Computed values

With DFT (r2SCAN), we obtain for fcc Al symmetric tilt Σ5 (310)/[001] GB with Ni solute (one solute per 1.01 nm² of boundary area) (remark: not checked against measurements; may depend on the cell's size) a free-surface segregation energy from a substitutional site in bulk Al (negative if bound) (solute at its most stable site on either fracture surface) of -0.16 eV.